Simulation summary

Crystal	Space group	System	Theory	Remark	Formation energy from the elements [eV per atom]	lab value
ordered SnS₀.₇₅Se₁.₂₅	P3m1, No. 156	-	r2SCAN+rVV10	doubtful: it includes the strain energy of another functional's geometry	-0.2	-
rocksalt HfN	-	-	PBE	-	-1.7	formation enthalpy = -88.2 kcal/mol (B1, 298 K)
TaTiO₄ (tantalum titanium oxide)	Cmmm, No. 65	-	PBEsol	-	-3.0	-
pyrite-type CuS₂	-	Pa-3 starting geometry	SevenNet-l3i5 (machine-learned potential)	doubtful: it includes the strain energy of another functional's geometry	-0.1	-